Task: estimate the ωB97M-V/SMD//B3LYP-D4 result for the reaction of the OH⁻ anion with Hf(OH)3–OHf(OH)3 (model compound for HfO2) that cleaves the Hf–O linkage in water (hydrolysis in 1 M etchant with 4 extra explicit solvent waters) (remark: this method missed its lab check; the metal has fewer neighbors than in many solids, so may react far more easily than its film; the metal may hold too few waters; ωB97M-V's barriers on metals are below measured ones; forms with a further bridge, which can be much lower, were left out).
Answer: continuum solvation part of the Gibbs energy barrier at 25 °C 7.4 kJ/mol, zero-point part of the Gibbs energy barrier at 25 °C 2.5 kJ/mol and thermal enthalpy part of the Gibbs energy barrier at 25 °C -3.1 kJ/mol

Task: estimate the rev-vdW-DF2 on r²SCAN+rVV10 geometries result for the reaction Ti-O + NH3 → Ti-NH2 + H-O of one molecule with one Ti-O bond in non-crystalline TiSi2O6 (averaged over 3 representative bonds) (remark: the same calculation in r2SCAN+rVV10 missed its lab check on reaction energies; a learned potential made the glass; the search is unsure in glasses with a metal; at some sites the attacked bond doesn't fully break).
Answer: reaction energy (from the free gas and the empty glass, negative if favourable) 0.51 eV